Calculations on BeZn2SeTe2 (P3m1) with GLLB-SC yield an orientationally averaged effective hole mass (harmonic average) of 0.272 m₀. Calculations on BaFr2Cl4 (I4/mmm, No. 139) with PBEsol (remark: doubtful) yield an orientationally averaged effective hole mass (harmonic average) of 2.273 m₀. With r²SCAN+D4, we obtain for In5P3Sb2 (I-4m2, No. 119) (remark: doubtful: the gap is so narrow that the bands may be inverted) an orientationally averaged effective hole mass (harmonic average) of 0.073 m₀. With r2SCAN, we obtain for ZnCd2BeSe4 (R3m, No. 160) an orientationally averaged effective hole mass (harmonic average) of 0.348 m₀. With LDA, we obtain for Sn4S7O (P1, No. 1) an orientationally averaged effective hole mass (harmonic average) of 0.783 m₀. Calculations on Li2NaRbSe2 (P4mm, No. 99) with LDA yield an orientationally averaged effective hole mass (harmonic average) of 0.870 m₀. Calculations on Cd4BeSe3Te2 (Imm2, No. 44) with r²SCAN+D4 yield an orientationally averaged effective hole mass (harmonic average) of 0.265 m₀. With SOGGA, we obtain for HfSnSi2O8 (P2/m, No. 10) an orientationally averaged effective hole mass (harmonic average) of 1.457 m₀. With MS0, we obtain for Zn3Hg2S5 (R3m, No. 160) an orientationally averaged effective hole mass (harmonic average) of 0.356 m₀. With LMBJ, we obtain for Nb3Li2NaO6 (Cm, No. 8) an orientationally averaged effective hole mass (harmonic average) of 0.944 m₀. With LDA, we obtain for Ga3InAu4Hf4 (P-43m, No. 215) an orientationally averaged effective hole mass (harmonic average) of 0.533 m₀. With mTASK, we obtain for AlInB2N4 (Pm, No. 6) an orientationally averaged effective hole mass (harmonic average) of 0.669 m₀.